{"formula": "CdCuGe2P3As", "sg": "P1", "xc": "DFT (r2SCAN)", "ΔH_f [eV per atom]": -0.1}
{"formula": "27H-SiC", "case": "+0.5% axial strain in the [11-20] direction", "xc": "DFT (r2SCAN)", "strain energy E_s [meV atom⁻¹]": 0.396, "uniaxial stress (tension positive) [GPa]": 2.455}
{"formula": "GaInPSb", "sg": "P3m1", "xc": "QSGW", "calculated band gap [eV]": 0.8}
{"formula": "Al5Ru2Ta", "sg": "I4/mmm", "xc": "LDA (VWN)", "calculated band gap [eV]": 0.0}
{"formula": "Zr4VS6Se4", "sg": "P3m1", "xc": "HISS", "max. atomic spin moment m_s [μ_B]": 1.940}
{"formula": "PtTlPO6", "sg": "P312", "xc": "hybrid DFT (HSE06)", "remark": "doubtful: it includes the strain energy of another functional's geometry", "ΔH_f [eV per atom]": -1.2}
{"formula": "Mn5Ni", "sg": "Amm2", "case": "+3% uniaxial strain along [010]", "xc": "DFT (r2SCAN)", "DOS near E_F (about ±0.2 eV) [states/eV per atom]": 1.272, "strain energy E_s [meV atom⁻¹]": 7.770, "uniaxial stress (tension positive) [GPa]": 7.503}
{"formula": "Ga2AgCuS3Te", "sg": "Cm", "xc": "sX-LDA", "calculated band gap [eV]": 0.9}